Computed values

Within r²SCAN, Nb3 Ti3 Zr1 in P21/m, #11 is found to have a net magnetic moment μ of 0.0 μ_B/atom.
Mn1 Rb2 S4 Zr1 in Fddd, #70 was studied in r²SCAN+rVV10, where its net magnetic moment μ equals 0.0 μ_B/atom.